Computed values

compound; space group; theory; ΔHf [eV atom⁻¹]; experimental value
LiGeSeS; P1; r²SCAN+D4; -0.78; -
orthorhombic lanthanum tin tantalum oxide (LaSnTaO₆); Pna2₁, orthorhombic; r2SCAN; -2.96; -
monoclinic lanthanum gallium nitride (La₂GaN₃); C2/c, monoclinic; r²SCAN+rVV10; -1.33; -
monoclinic rubidium platinum iridium selenide (RbPt₂IrSe₆); C2/m, monoclinic; r²SCAN+rVV10; -0.59; -
rhombohedral YLa₄ON₄; R-3m, rhombohedral; r²SCAN+rVV10; -2.01; -
rhombohedral tantalum niobium gold carbide (TaNb₂Au₂C₂); R-3m, rhombohedral; r2SCAN; -0.48; -
orthorhombic PbTlZr₁₆C₈Te₆; Amm2, orthorhombic; r2SCAN; -0.95; -
BaSrTaNbO7; Cm; r2SCAN; -3.26; -
tetragonal calcium yttrium telluride (Ca₄YTe₅); I4/mmm, tetragonal; r²SCAN+rVV10; -1.84; -
alpha-MoO₃; -; r²SCAN+rVV10; -2.05; formation enthalpy = -180.3 kcal/mol, or -1.955 eV/atom (orthorhombic MoO3 type, 298 K)
tetragonal BeSiP₂; I-42d, tetragonal; r2SCAN; -0.45; -
triclinic Ca₅TlGe₉O₂₄; P1, triclinic; r2SCAN; -2.20; -
rhombohedral La₄N₂F; R-3m, rhombohedral; PBEsol; -1.62; -
rhombohedral potassium lanthanum telluride (KLa₄Te₅); R-3m, rhombohedral; r²SCAN+rVV10; -1.80; -
monoclinic scandium rhodium sulfide (Sc₃RhS₆); C2/c, monoclinic; r²SCAN+rVV10; -1.78; -
cubic MnCu₇ intermetallic; Fm-3m, cubic; r2SCAN; 0.01; -
monoclinic potassium cadmium telluride (K₂Cd₃Te₄); Pm, monoclinic; r²SCAN+rVV10; -0.80; -
chalcopyrite BeSiAs2; I-42d; r2SCAN; -0.29; -
orthorhombic hafnium titanium nitride (Hf₅Ti₂N₈); Cmmm, orthorhombic; r2SCAN; -1.87; -
monoclinic lithium nickel titanium oxide (Li₃Ni₂TiO₆); C2, monoclinic; r²SCAN+U; -2.12; -
tetragonal Sc₅Hf₂Ta₃Os₁₀ intermetallic; I4/mmm, tetragonal; PBEsol; -0.52; -
tetragonal V₆CrIr intermetallic; I4/mmm, tetragonal; r2SCAN; -0.27; -
trigonal hafnium zirconium aluminum carbide (HfZr₂Al₁₂C₁₂); P3m1, trigonal; r2SCAN; -0.34; -
hexagonal tantalum aluminum boride (Ta₂AlB₆); P6/mmm, hexagonal; r2SCAN; -0.44; -